* gas-phase ion-pair formation e⁻ + TeH(vinyl) → Te(vinyl)⁺ + H⁻ + e⁻: B2GP-PLYP-D3(BJ)//ωB97X-D3(BJ) (remark: not checked against measurements) Eth (thermochemical, 0 K) 10.27 eV
* gas-phase dissociative electron attachment e⁻ + PH2(OiPr) → PH2 + OiPr⁻: PBE0-D3(BJ)//ωB97X-D3(BJ) (remark: not checked against measurements) Eth (thermochemical, 0 K) 1.60 eV